Simulation summary

[r2SCAN] strontium yttrium manganese sulfide (SrYMnS4) in P-1, triclinic: distance to the next valence band of its spin = 0.01 eV
[r2SCAN] RbCl2F8 in C2/m, monoclinic: distance to the next valence band of its spin = 0.13 eV
[r²SCAN+U] magnesium cobalt iron oxide (MgCoFeO4) in P4122, tetragonal: distance to the next valence band of its spin = 0.00 eV
[r2SCAN] calcium copper platinum oxide (CaCuPtO4) in C2/c, monoclinic: distance to the next valence band of its spin = 0.06 eV
[r2SCAN] scandium rhodium plutonium oxide (Sc2RhPuO8) in Cmmm, orthorhombic: distance to the next valence band of its spin = 0.17 eV
[r2SCAN] iron chromium silicide (Fe2CrSi) in Fm-3m, cubic: distance to the next valence band of its spin = 0.00 eV
[r²SCAN+U+rVV10] potassium mercury nickel bromide (K2Hg2NiBr8) in C2/m, monoclinic: distance to the next valence band of its spin = 0.32 eV
[r²SCAN+U] Li2CoFeO4 in Imma: distance to the next valence band of its spin = 0.00 eV
[r2SCAN] BaLa2CoS5 in I4/mcm: distance to the next valence band of its spin = 0.08 eV
[r2SCAN] CrGeOS in P1: distance to the next valence band of its spin = 0.73 eV
[r2SCAN] SrTiOsO6 in C2: distance to the next valence band of its spin = 0.19 eV
[r²SCAN+U+rVV10] sodium lithium cobalt chloride (NaLiCoCl4) in C2, monoclinic: distance to the next valence band of its spin = 0.08 eV
[r²SCAN+U] CoP2O7 in P21, monoclinic: distance to the next valence band of its spin = 0.00 eV
[r2SCAN] Cs4RuO5 in C2: distance to the next valence band of its spin = 0.02 eV
[r²SCAN+rVV10] calcium bismuth phosphide (Ca5BiP2) in I4/mcm, tetragonal: distance to the next valence band of its spin = 0.01 eV
[r²SCAN+rVV10] O2FeF6 in P-1, triclinic: distance to the next valence band of its spin = 0.18 eV
[r²SCAN+rVV10] Cs2IrCl6 in Fm-3m: distance to the next valence band of its spin = 0.11 eV